Computed values

Formula & Symmetry & experiment & Method & Shear modulus μ [GPa] & E-modulus [GPa] \\
\hline
orthorhombic Ga$_{2}$PtBa$_{3}$ & Pnma, #62 & - & DFT-r2SCAN & 8 & 21 \\
hexagonal Er$_{3}$Dy & P6$_{3}$/mmc, #194 & - & DFT-r2SCAN & 31 & 76 \\
tetragonal Zn$_{3}$LaSi & I4mm, #107 & - & DFT-PBEsol & 58 & 143 \\
tetragonal Ni$_{3}$Co$_{2}$ & I4/mmm, #139 & Co0.4Ni0.6 (alloy, Fm-3m): Young's modulus 199.07 GPa (film, electrodeposited) & DFT-r2SCAN & 95 & 251 \\
hexagonal Rh$_{3}$CeB$_{2}$ & P6/mmm, #191 & - & DFT-r2SCAN & 106 & 274 \\
Tl2LaAg2Te4 & C2/m & - & r2SCAN+rVV10 & 13 & 35 \\
monoclinic Co$_{2}$Fe$_{8}$Ge & C2/m, #12 & - & DFT-r2SCAN & 92 & 235 \\
monoclinic SnHgAg$_{2}$Te$_{3}$S & Cm, #8 & - & r2SCAN+rVV10 & 13 & 34 \\